Task: estimate the r²SCAN result for a Ge dangling bond back-bonded to three Ge atoms near the SiO₂/Ge(001) interface (0.7 Å into the Ge from interface 1, total charge 0, reaction: Ge• + HCl → Ge-Cl + H) (remark: one path at one site in one model; an end point may not be fully relaxed; not checked against measurements).
Answer: reaction energy referenced to isolated reactants, with the products fully separated 1.51 eV

Task: estimate the r²SCAN+rVV10 result for the ligand transfer F* + NbCl5 → Cl* + NbFCl4, which hands Cl to a top Zr atom (originally bonded to 5 F and 3 O) on fluorinated monoclinic ZrO₂(1̄11) surface at a F coverage of 18.0 nm⁻² (1.33 nm² supercell) (remark: other bonds change too; the product has a lower form; the starting site has a lower form; the surface is metastable, as it has a lower form).
Answer: change in zero-point energy from the separated reactants to the separated products 0.00 eV

Task: estimate the r²SCAN on PBEsol geometries result for a random distribution of Hf on the Rh sublattice of rhodium (Fm3̄m) (concentration of 2.9 per 100 host sites).
Answer: N(E_F) 1.1 states/(eV atom)

Q: What does HSE06 give for a La substitutional on Hf next to an Y substitutional on Zr in HZO (Pc) (polar orthorhombic phase, Hf and Zr in alternate (001) planes, charge -1, spin 1/2, about C1 symmetry, nucleus: Zr with 7 O at 2.04 to 2.22 Å, 3.19 Å from the atom with the most spin) (remark: this charge is never the stable one; the defect's images may have set the spin's place; the isotropic part is numerically unsure by about 3 MHz; the isotropic part lacks core polarization)?
A: The ⁹¹Zr Fermi contact term A_iso is 5.77 MHz.

Q: What does rev-vdW-DF2 give for the band of the C-H stretch of CH bonded to two C and Ru (the lower in wavenumber of 2 such; 2 modes per cell) at the reacting site after the step Ru(chd)(CO)3 → Ru(chd)(CO)2* + CO (chd = 1,3-cyclohexadiene) on β-Si₃N₄(0001) with surface densities of 6.0 nm⁻² for NH₂ and 6.0 nm⁻² for NH (1.5 nm² surface cell) (remark: such values missed their lab check in r2SCAN+rVV10; the product may have lower forms)?
A: The harmonic freq. (intensity-weighted avg.) is 3024 cm-1.

Q: What does HSE06-D3(BJ)//r²SCAN+rVV10 give for the etch step (*Si)2(*SiI)SiI + HCl(g) → (*Si)2SiICl + *SiHI (HCl breaking the Si-Si dimer bond) on I-terminated Si(100)-(2×1) (one I per dimer atom) (cell area 1.18 nm²) (remark: includes the strain of a crowded layer; its k-points omit Γ, so the gap may be too wide)?
A: The calculated energy gap E_g of the thin slab with its surface states prior to the reaction is 1.84 eV, the E_HOMO − E_vac of the slab before reaction is -5.86 eV, the pre-reaction lowest unoccupied energy level of the slab with respect to vacuum is -4.01 eV, the calculated E_gap (thin slab, incl. surface states, TS) is 1.78 eV and the calculated electronic band gap of the product-adsorbed thin slab, with surface states included is 1.87 eV.

Q: What does rev-vdW-DF2//r²SCAN+rVV10 give for the etch step *AlBr + HBr(g) → *AlBr-Br + H (on 1 Br) (HBr splitting its H-Br bond; once the site has reacted with 1 HBr) on amorphous Al₂O₃ (bare surface) (site Al initially bonded to O (1.71 Å), O (1.79 Å), O (1.82 Å) and Br (2.27 Å), 1.11 nm² cell) (remark: not checked against measurements; a lower path may exist; one patch of a glass that a learned potential made; other bonds change too; the product isn't quite the equation's)?
A: The reverse barrier height is 0.67 eV.

Task: estimate the LDA on PBEsol geometries result for a random distribution of Cr on the Ti sublattice of titanium disilicide (Fddd) (starting from ferromagnetic order, with defects on 36% of titanium positions, or 11.9 out of 100 sites in the crystal).
Answer: average magnitude of the atomic magnetic moments 0.00 Bohr magnetons and largest local magnetic moment magnitude 0.01 Bohr magnetons